| compound | symmetry | system | method | remark | result |
|---|---|---|---|---|---|
| Zn2SnPbSb4 | I-4 | at 3 GPa | HSE06 | doubtful | calculated energy band gap 0.22 eV |
| AlSiCN | P3m1, #156 | +2.4% (0001) biaxial strain | CHGNet 0.3.0+D3(BJ) (machine-learned potential) | - | strain energy Es 12.79 meV atom⁻¹; mean in-plane stress (negative in compression) 7.586 GPa |